[rev-vdW-DF2] the reaction CH3OH* → CH3O* + H* on Ir(111) precovered with 1.9 (MeCp) per nm², 1.61 nm² cell (remark: this method missed its lab check on clean surfaces' barriers): energy barrier for the surface reaction from the adsorbed initial state = 0.61 eV, activation barrier for the back reaction starting from separately adsorbed products = 0.55 eV
[RPBE//rev-vdW-DF2] loss of one H atom from adsorbed AlHCl2 to the Al/Ru-terminated RuAl(110) surface, leaving AlCl2* and H* (remark: the top lies below the separated reactants or products): energy barrier for the surface reaction from the adsorbed initial state = 0.03 eV, apparent activation energy relative to the gas-phase reactant = -2.11 eV
[r2SCAN+rVV10//rev-vdW-DF2] reaction Ni(Me-amd)2* → Ni(CH3NC(CH3)NCH2)(Me-amd)* + H* on Al/Ni-terminated NiAl(110) precovered with 7.3 CH3 per nm², 1.64 nm² cell, Me-amd: N,N'-dimethylacetamidinate (remark: the same calculation in rev-vdW-DF2 missed its lab check on clean surfaces' barriers; the surface itself rearranges; a bond is so stretched that an adsorbate may be little more than its pieces; the layer rearranges into a higher form than its reference, and a lower one may exist; the barrier may be far too high, as the path may not begin at the reactant's lowest pose): energy barrier for the surface reaction from the adsorbed initial state = 1.54 eV
[optB88-vdW//rev-vdW-DF2] the reaction N2H4* → 2 NH2* on Ru(10-15) precovered with 1.2 dmbd per nm², 1.69 nm² cell, dmbd: 2,3-dimethylbutadiene (remark: the same calculation in rev-vdW-DF2 missed its lab check on clean surfaces' barriers): energy barrier for the surface reaction from the adsorbed initial state = 0.38 eV, activation barrier for the back reaction starting from separately adsorbed products = 2.97 eV
[RPBE//rev-vdW-DF2] dissociation of adsorbed WCl6 into adsorbed WCl5 and Cl on I-covered, Si-terminated tetragonal WSi2(112) (4.8 I nm⁻²), 1.24 nm² surface supercell (remark: the layer rearranges into a higher form than its reference, and a lower one may exist; the saddle has no imaginary mode on a rigid slab; the reactant is unbound in this method, so this means little): energy barrier for the surface reaction from the adsorbed initial state = 0.66 eV
[r2SCAN+rVV10//rev-vdW-DF2] SiHI3* dissociation to SiI3* + H* over Si-terminated HfSi(210) (lattice constants b < c < a) (remark: the same calculation in rev-vdW-DF2 missed its lab check; an adsorbate has partly split; it probably has a faster way to split; only an estimate, as no saddle converged; further bonds break past the saddle): energy barrier for the surface reaction from the adsorbed initial state = 0.99 eV
[r2SCAN+rVV10//rev-vdW-DF2] the reaction Rh(CH2CHCHCH2)(Cp)* → Rh(Cp)* + CH2CHCHCH2* on Rh(111) (remark: the same calculation in rev-vdW-DF2 missed its lab check; an adsorbate's ring lies on the surface, and has nearly left its metal; DFT didn't follow the whole path; the slab's lower magnetic state isn't used): energy barrier for the surface reaction from the adsorbed initial state = 0.70 eV
[optB88-vdW//rev-vdW-DF2] the reaction Al(N(CH3)2)(acac)* → Al(N(CH3)2)* + acac* on Al-terminated Ni2Al3(10-11), acac: acetylacetonate (remark: the same calculation in rev-vdW-DF2 missed its lab check): energy barrier for the surface reaction from the adsorbed initial state = 1.15 eV
[r2SCAN+rVV10//rev-vdW-DF2] reaction Co(acac)2* → Co(CH3C(O)CHC(CH2)O)(acac)* + H* on Al/Co-terminated CoAl(110), acac: acetylacetonate (remark: the same calculation in rev-vdW-DF2 missed its lab check; the energy of spin polarization is rev-vdW-DF2's; the program warned about an electronic state; may be bound too weakly, as this method favours another spin; the slab's lower magnetic state isn't used): energy barrier for the surface reaction from the adsorbed initial state = 0.56 eV
[rev-vdW-DF2] reaction MoO2(acac)2* → MoO(acac)2* + O* on Mo(110) precovered with 9.1 CO per nm², 1.75 nm² cell, acac: acetylacetonate (remark: this method missed its lab check on clean surfaces' barriers; the barrier may be too high, as the path starts above the reactants' lowest state): energy barrier for the surface reaction from the adsorbed initial state = 0.65 eV, apparent activation energy relative to the gas-phase reactant = -3.12 eV
[r2SCAN+rVV10//rev-vdW-DF2] NiCl2* dissociation to NiCl* and Cl* on the Ni/Si-terminated NiSi(111) surface at a preadsorbed I coverage of 5.2 nm⁻², 1.16 nm² surface supercell (remark: the same calculation in rev-vdW-DF2 missed its lab check on clean surfaces' barriers; the layer rearranges into a higher form than its reference, and a lower one may exist; it may split as it lands; the barrier may be too high, as the path starts above the reactants' lowest state; the saddle has no imaginary mode on a rigid slab; the saddle is mainly another motion than the bond's breaking): energy barrier for the surface reaction from the adsorbed initial state = 0.47 eV
[optB88-vdW//rev-vdW-DF2] reaction Al(hfac)(CH3)* → Al(CH3)* + hfac* on Al/Cu-terminated η2-CuAl(001) (axes b < c < a), hfac: hexafluoroacetylacetonate (remark: the same calculation in rev-vdW-DF2 missed its lab check; a lower path, on which other bonds change too, may exist): energy barrier for the surface reaction from the adsorbed initial state = 2.00 eV
[rev-vdW-DF2] surface reaction SiH3CH3* → CH3* + SiH3* over Si-terminated tetragonal MoSi2(112) pre-covered by 9.7 adsorbed CO per square nanometre, 1.24 nm² surface supercell (remark: this method missed its lab check on clean surfaces' barriers; the surface itself rearranges; the layer rearranges into a lower form than its reference; an adsorbed state may be short-lived; the layer has a lower arrangement that the search missed; the barrier may be too high, as the path starts above the reactants' lowest state; counts from the reactant's rearranged layer; the top may be too high, as its layer is in a higher form than the reactant's; may include a further rebuilding of the surface; only an estimate, as no saddle converged): energy barrier for the surface reaction from the adsorbed initial state = 2.66 eV
[optB88-vdW//rev-vdW-DF2] reaction CH2NH* → CH2* + NH* on Al-terminated D0₂₃-ZrAl3(110) (remark: the same calculation in rev-vdW-DF2 missed its lab check): energy barrier for the surface reaction from the adsorbed initial state = 1.01 eV, apparent activation energy relative to the gas-phase reactant = -0.82 eV
[rev-vdW-DF2] reaction AlCpI2* → AlI2* + (Cp)* on Al/Cu-terminated θ-CuAl2(101) (remark: this method missed its lab check): energy barrier for the surface reaction from the adsorbed initial state = 0.57 eV, apparent activation energy relative to the gas-phase reactant = -1.39 eV
[rev-vdW-DF2] reaction Si3H8* → SiH3SiH2SiH2* + H* on Si-terminated PtSi(011) (axes b < a < c) precovered with 3.8 CH2CHCH2 per nm², 1.58 nm² surface supercell (remark: this method missed its lab check on clean surfaces' barriers; the saddle has no imaginary mode on a rigid slab): energy barrier for the surface reaction from the adsorbed initial state = 0.73 eV, activation barrier for the back reaction starting from separately adsorbed products = 1.23 eV, apparent activation energy relative to the gas-phase reactant = 0.25 eV